Crystal, Symmetry, Functional, Density ρ [g/cm^3], Signed distance to the hull of all other phases (positive above) [meV/atom], Energy of cohesion [eV/atom], Total DOS at the Fermi energy [per eV per atom]
Ga1 Li1 Nb2 O4, "P63/mmc, no. 194", DFT (r2SCAN), 6.24, 43, 5.90, 0.09